{"formula": "monoclinic hafnia", "sg": "P2_1/c, No. 14", "case": "F atom occupying an O lattice site paired with the O vacancy, at O sites with 4 Hf neighbors (average 2.20 Å) and 3 Hf neighbors (average 2.08 Å), spin moment 1 μB in the 0 charge state and 0 μB in the -1 charge state", "xc": "DFT-HSE06", "trap level Et − Ev (−/0) [eV]": 5.39, "trap depth Ec − Et (−/0) [eV]": 0.33}